Formula, Symmetry, Case, Theory, Result, expt.
A-type Gd2O3, -, "sodium on the gadolinium site (Na_Gd), 8.33% Na", HSE06, calculated widest gap near the Fermi level 4.962 eV; calculated gap between filled and empty levels 0.000 eV; net spin moment of the cell 75 μB; largest spin moment on one atom 6.847 μB, undoped Gd2O3 (Ia-3): band gap 5.6 eV
CsAlTe2, C2, "As substituting for Te (4-fold site), 1 in 16", HLE17, calculated widest gap near the Fermi level 1.512 eV; calculated gap between filled and empty levels 1.173 eV, -